- tetragonal barium dioxide (I4/mmm), H at an interstitial site: the study of a defect (r2SCAN, against HSE06's band edges, with one trapped carrier's self-interaction removed) ΔH_f of the defect at E_F = E_VBM + E_g/2 in its most favorable growth limit 0.91 eV
- Ca2MgO3 (P-3m1), interstitial S: the study of a defect (r2SCAN, against HSE06's band edges) ΔH_f of the defect at E_F = E_VBM + E_g/2 in its most favorable growth limit 4.85 eV, interstitial formation energy at mid-gap (elemental reference) 4.01 eV
- stannite SnHgCu2Se4 (I-42m), N at an interstitial site: the study of a defect (r2SCAN, against HSE06's band edges) ΔH_f of the defect at E_F = E_VBM + E_g/2 in its most favorable growth limit 3.82 eV, interstitial formation energy at mid-gap (elemental reference) 2.79 eV
- ZnBeGe2As4 (I-42m), B at an interstitial site: the study of a defect (r2SCAN, against HSE06's band edges) ΔH_f of the defect at E_F = E_VBM + E_g/2 in its most favorable growth limit 3.69 eV, interstitial formation energy at mid-gap (elemental reference) 3.51 eV
- Hf(CN2)2 (Pbcn), Al on Hf's site: the study of a defect (r2SCAN, against HSE06's band edges, with one trapped carrier's self-interaction removed) ΔH_f of the defect at E_F = E_VBM + E_g/2 in its most favorable growth limit 1.42 eV
- lanthanum gallium garnet (Ia-3d), P at an interstitial site: the study of a defect (r2SCAN, against HSE06's band edges) ΔH_f of the defect at E_F = E_VBM + E_g/2 in its most favorable growth limit 3.17 eV, interstitial formation energy at mid-gap (elemental reference) 1.42 eV
- SnAg2Te2Se (Cmc2_1), Cu at an interstitial site: the study of a defect (r2SCAN+rVV10, against HSE06's band edges) ΔH_f of the defect at E_F = E_VBM + E_g/2 in its most favorable growth limit 0.58 eV, interstitial formation energy at mid-gap (elemental reference) 0.34 eV
- ordered Ga0.75Al0.25P (I-42m), Cr at the Ga position: the study of a defect (r2SCAN, against HSE06's band edges) ΔH_f of the defect at E_F = E_VBM + E_g/2 in its most favorable growth limit 1.51 eV
- yttrium scandium oxide (YSc3O6) (P2_1/m), Li at an interstitial site: the study of a defect (r2SCAN, against HSE06's band edges) ΔH_f of the defect at E_F = E_VBM + E_g/2 in its most favorable growth limit -1.24 eV, interstitial formation energy at mid-gap (elemental reference) -1.37 eV
- ordered Cd0.75Zn0.25Te (I-42m), Co at an interstitial site: the study of a defect (r2SCAN, against HSE06's band edges) ΔH_f of the defect at E_F = E_VBM + E_g/2 in its most favorable growth limit 1.80 eV, interstitial formation energy at mid-gap (elemental reference) 1.80 eV
- copper indium gallium selenide (Cu3In2GaSe6) (C2), Cr at the Cu position: the study of a defect (r2SCAN, against HSE06's band edges) ΔH_f of the defect at E_F = E_VBM + E_g/2 in its most favorable growth limit 0.95 eV
- HgAg2GeTe2S2 (C2), Cr at the Ge position: the study of a defect (r2SCAN+rVV10, against HSE06's band edges) ΔH_f of the defect at E_F = E_VBM + E_g/2 in its most favorable growth limit 1.60 eV
- Ag2SiSe3 (Cmc2_1), B at the Si position: the study of a defect (r2SCAN+rVV10, against HSE06's band edges) ΔH_f of the defect at E_F = E_VBM + E_g/2 in its most favorable growth limit -0.03 eV
- La2NHCl2 (Ibam), S at the Cl position: the study of a defect (r2SCAN, against HSE06's band edges) ΔH_f of the defect at E_F = E_VBM + E_g/2 in its most favorable growth limit 1.12 eV
- In3GaSb4 (P-43m), interstitial Li: the study of a defect (r2SCAN+rVV10, against HSE06's band edges) ΔH_f of the defect at E_F = E_VBM + E_g/2 in its most favorable growth limit 0.09 eV, interstitial formation energy at mid-gap (elemental reference) -0.76 eV
- BaBi2O6 (P-31m), interstitial Br: the study of a defect (r2SCAN, against HSE06's band edges) ΔH_f of the defect at E_F = E_VBM + E_g/2 in its most favorable growth limit 1.20 eV, interstitial formation energy at mid-gap (elemental reference) 0.12 eV